DFT results

Compound	Symmetry	System	Functional	Remark	Relaxation energy (charge +2, from the geometry of charge +1) [eV]	Huang Rhys factor (charge +2, from the geometry of charge +1)	Effective phonon energy (charge +2, along the +2/+1 configuration coordinate) [meV]	Relaxation energy (charge +1, from the geometry of charge +2) [eV]	Huang Rhys factor (charge +1, from the geometry of charge +2)	Effective phonon energy (charge +1, along the +2/+1 configuration coordinate) [meV]
diamond cubic Si	Fd-3m	As on Si's site next to interstitial N, net spin 0 μB at charge +2 and 1 μB at charge +1	DD-r2SCAN	one charge is never the lowest (negative U); the pair isn't bound at some charges; such values missed their lab check	0.14	5.8	24	0.10	4.0	25